Computed values

Crystal, Space group, Functional, Reflectance (450 nm) [%], Reflectance (550 nm) [%], Reflectance (633 nm) [%], Reflectance (650 nm) [%]
Pd₄Sn₂Sr, P4₂/mnm, DFT-r2SCAN, 52, 56, 61, 63